| compound | space group | theory | remark | conduction-band effective mass [m_e] |
|---|---|---|---|---|
| Cu2MgSiSe2Te2 | C2 | r2SCAN | - | 0.16 |
| Cs2 I1 K1 O1 | P4/mmm, no. 123 | LDA | - | 0.31 |
| As1 Ba2 O6 Sb1 | Fm-3m, no. 225 | r2SCAN-L | - | 0.25 |
| Cu1 Nb1 O3 | R-3, no. 148 | r2SCAN | - | 2.50 |
| K2NaNbO4 | I-4 | PBEsol | - | 0.64 |
| As8 Ca1 Ga4 Sr5 | C2, no. 5 | r2SCAN | - | 0.34 |
| Cd3 S3 Te1 Zn1 | Pmm2, no. 25 | TASK | - | 0.19 |
| sodium lanthanum titanate (NaLaTi2O6) | R3, no. 146 | HSE12s | doubtful | 0.67 |
| Al1 Cu1 F4 | I-4, no. 82 | HSE06 | doubtful: it relaxed to a cell whose proportions differ from the given one's by over 8% | 0.72 |
| Al4 As4 Cd1 S1 | R3m, no. 160 | SCAN | - | 0.34 |
| K2Au2SeS | Pmc21 | r2SCAN | - | 0.47 |
| As1 Bi1 S3 | Pmn2_1, no. 31 | vdW-DF2 | - | 0.46 |
| Mg1 O3 P1 | R-3, no. 148 | r2SCAN+D4 | - | 0.87 |
| Ca1 Cd2 Se4 Zn1 | R3m, no. 160 | rMGGAC | - | 0.19 |
| Cd1 Mg1 O2 | I-42d, no. 122 | MGGAC | - | 0.28 |
| Li4Si2SeS5 | P1 | r2SCAN | doubtful | 0.50 |
| Cl5 Rb2 S1 Ta1 | I4mm, no. 107 | OFR2 | doubtful | 1.62 |
| lithium aluminum disulfide (LiAlS2) | P3m1, no. 156 | LDA | - | 0.56 |
| Cd1 Mg2 O8 Pt2 Zn1 | Imm2, no. 44 | r2SCAN+D3(BJ)-ATM | - | 0.47 |
| Ag1 Li1 S1 | F-43m, no. 216 | r2SCAN | - | 0.17 |
| Hf2 Se8 Sn1 Zr1 | P3m1, no. 156 | rVV10 | doubtful: the gap is so narrow that the bands may be inverted | 0.50 |
| YSc2InN4 | P-42m | r2SCAN | - | 0.31 |
| ScYAl2N4 | P2/m | WC | doubtful | 0.35 |
| Ge1 Li2 Pb1 S1 Se3 | Cm, no. 8 | MS0 | - | 0.43 |
| I4 Li1 Na3 | I-42m, no. 121 | MS-B86bl | - | 0.38 |
| Cd1 Mg3 S1 Te4 Zn1 | Cm, no. 8 | PBEsol | - | 0.15 |
| Cu3YAl2O6 | C2/m | mBJ | - | 0.75 |
| Ba2 Ca1 O5 Sr2 | Cm, no. 8 | HSEsol+SOC | doubtful | 0.51 |
| Cd1 O2 Sr1 | R-3m, no. 166 | PBEsol | - | 0.26 |
| Bi1 F1 Te1 | P3m1, no. 156 | LDA | doubtful | 0.22 |
| In2 N5 Sc3 | R3m, no. 160 | r2SCAN | - | 0.26 |
| NaLi2YP2 | P-3m1 | LDA | doubtful: the gap is so narrow that the bands may be inverted | 0.39 |